Calculated properties

Crystal  Space group  Case  Functional  Remark  Result
InSiTe3  P-31m  +2.4% biaxial strain in the (0001) plane  r²SCAN+D3(BJ)  -  lowest optical phonon at the zone centre (negative if imaginary) 36.22 cm⁻¹
Cd6TiO8  #225  -  r²SCAN+D3(BJ)  -  hole mass (harmonic mean over directions) 0.860 m_e
tetragonal rutile SnO2  -  uniaxially strained by -3% along [110]  PET-OMAD-S (machine-learned potential)  -  energy relative to the unstrained cell 11.58 meV/atom; uniaxial stress, positive in tension -10.44 GPa
Li6NCl3  #164  -  TPSS  -  volume 14.3 Å³ per atom
RbSnAs  #160  -  PBEsol  -  elastic Debye temperature 197.7 K
B3P2Sb  #156  -1.5% (0001) biaxial strain  PBEsol  doubtful: the gap is so narrow that the bands may be crossed or inverted  calculated smallest direct gap 1.722 eV
W2Al  I4/mcm  -  PET-MAD-S 1.6 (machine-learned potential)  -  shear modulus (Hill average) 126.1 GPa; Young's modulus (Hill average) 318.9 GPa; elastic constant C11 351.5 GPa; elastic constant C12 201.7 GPa; elastic constant C13 119.7 GPa; elastic constant C33 440.2 GPa
MgAg2SiSe4  #82  -  HSE06  -  lowest optical phonon at the zone centre (negative if imaginary) 27.39 cm⁻¹
Ni3In2Se2 shandite  -  -2.25% (11-20) biaxial strain  r2SCAN  -  strain normal to the (11-20) plane 2.309 %
ZrAuGa  #216  -  evGW@r²SCAN  -  calculated smallest direct gap 1.132 eV
Ti3Sn  Pm-3m  +1% uniaxial strain along [111]  PET-MAD-S 1.6 (machine-learned potential)  -  volume 18.1 Å³ per atom
Ni2Ag3  #166  -  LDA  doubtful: it includes the strain energy of another functional's geometry  formation energy 0.29 eV per atom